At the r2SCAN meta-GGA level, MgGaAlO₄ (space group P4₁22, No. 91) shows a density of 4.55 g/cm³, an energy above competing phases of -16 meV/atom and a cohesive energy of 5.63 eV/atom.
According to r2SCAN meta-GGA, Hg₃ScHf₅N₅ (space group P3m1, No. 156) has a density of 12.89 g/cm³, an energy above competing phases of 35 meV/atom, a cohesive energy of 5.83 eV/atom and a states at Fermi level of 0.24 per eV per atom.
At the r2SCAN meta-GGA level, Fe₄CoSb₄ (space group I4/m, No. 87) shows a density of 7.52 g/cm³, a cohesive energy of 3.65 eV/atom and a states at Fermi level of 0.483 per eV per atom.
According to r2SCAN+U, Sr₃V₂Si₃O₁₂ (space group Ia3̄d, No. 230) has a density of 4.49 g/cm³ and an energy above competing phases of 28 meV/atom.
According to r2SCAN+rVV10, Sc₃RuBr₄ (space group P2₁/m, No. 11) has a density of 4.59 g/cm³, an energy above competing phases of 58 meV/atom and a cohesive energy of 4.60 eV/atom.
According to DFT (PBEsol), ScAl (space group I-4m2) has a density of 3.16 g/cm³ and a states at Fermi level of 0.65 per eV per atom.
At the DFT (PBEsol) level, Ti4Pt2C2N (space group P-3m1) shows a density of 9.82 g/cm³, an energy above competing phases of 95 meV/atom and a states at Fermi level of 0.56 per eV per atom.
At the r2SCAN meta-GGA level, Pt₃AgSn₄ (space group P3̄m1, No. 164) shows a density of 11.56 g/cm³, an energy above competing phases of 47 meV/atom, a cohesive energy of 4.54 eV/atom and a states at Fermi level of 0.41 per eV per atom.
According to r2SCAN meta-GGA, BiTa₃O₉ (space group Pnma, No. 62) has a density of 9.42 g/cm³, an energy above competing phases of 17 meV/atom and a cohesive energy of 6.75 eV/atom.
At the r2SCAN meta-GGA level, Mg₇VO₈ (space group Fm3̄m, No. 225) shows a density of 3.85 g/cm³, an energy above competing phases of 16 meV/atom and a cohesive energy of 5.33 eV/atom.
At the r2SCAN+rVV10 level, CsLiPt₈Cd₂In₁₃ (space group P4̄m2, No. 115) shows a density of 10.39 g/cm³, an energy above competing phases of 16 meV/atom, a cohesive energy of 4.07 eV/atom and a states at Fermi level of 0.35 per eV per atom.
According to r2SCAN+U, NiNb₂O₆ (space group Pbcn, No. 60) has a density of 5.61 g/cm³ and an energy above competing phases of -41 meV/atom.
At the r2SCAN+rVV10 level, Sn₂Te₅ (space group R3̄m, No. 166) shows a density of 6.43 g/cm³, an energy above competing phases of 31 meV/atom, a cohesive energy of 2.92 eV/atom and a states at Fermi level of 0.15 per eV per atom.
At the r2SCAN+rVV10 level, Cd₃I₅ (space group C2/m, No. 12) shows a density of 5.47 g/cm³, an energy above competing phases of 23 meV/atom and a cohesive energy of 2.05 eV/atom.
According to r2SCAN+U+rVV10, CaMg5Ni2O8 (space group I4/mmm) has a density of 4.33 g/cm³ and an energy above competing phases of 59 meV/atom.
According to r2SCAN meta-GGA, MgAl₂SbAsSe₄ (space group P3m1, No. 156) has a density of 4.11 g/cm³, an energy above competing phases of 26 meV/atom and a cohesive energy of 3.60 eV/atom.